Calculated properties

We ran DD-PBE0 on HSE06 geometries on the In-Sc pair (In_Hf–Sc_Hf) in monoclinic HfO2 (charge -1, spin 1/2, about C1 symmetry, nucleus: Hf with 7 O at 2.05 to 2.25 Å, 2.1 Å from the atom with the most spin) (remark: a lower, rearranged state exists; the isotropic part lacks core polarization) and found that its A_iso(¹⁷⁷Hf) is -17.7 MHz and its ¹⁷⁷Hf anisotropic hyperfine parameter b (A∥ = a + 2b) is -0.70 MHz.